[MACE-MPA-0 (machine-learned potential)] YbMgGe (Pnma), neutral Mg on the Ge site, 24-atom cell, μ_i = μ_i(pure element): E_form = 2.6 eV
[PBEsol] hcp Ba (P63/mmc), neutral Ne interstitial, 36-atom cell, from the pure elements: E_form = 0.9 eV
[LDA] In₂Al₆P₅As₃ (P3m1), neutral As on the Al site (site 4 of 6), 64-atom cell, μ_i = μ_i(pure element) (remark: doubtful: it includes the strain energy of another functional's geometry): E_form = 2.3 eV
[PBEsol] tetragonal Mg₂CoH₅, neutral H-site vacancy (site 2 of 2), 32-atom cell, μ_i = μ_i(pure element): E_form = 1.2 eV
[rMS-RPBEl] WTi₃O₈ (Immm), neutral Ti-site vacancy (site 2 of 2), 36-atom cell, μ_i = μ_i(pure element) (remark: doubtful: it includes the strain energy of another functional's geometry): E_form = 3.5 eV
[rVV10] ordered InSe₀.₈₇₅S₀.₁₂₅ (P3m1), neutral S on the Se site (site 5 of 7), 48-atom cell, μ_i = μ_i(pure element): E_form = -0.3 eV
[LDA] ordered Hg₀.₅Zn₀.₅Te (Pna2₁), neutral Zn on the Hg site, 32-atom cell, μ_i = μ_i(pure element) (remark: doubtful: it includes the strain energy of another functional's geometry): E_form = 0.0 eV
[r²SCAN] Pb₅Sn₃SeTe₇ (Cm), neutral Sn-site vacancy (site 1 of 3), 48-atom cell, μ_i = μ_i(pure element) (remark: doubtful): E_form = 1.0 eV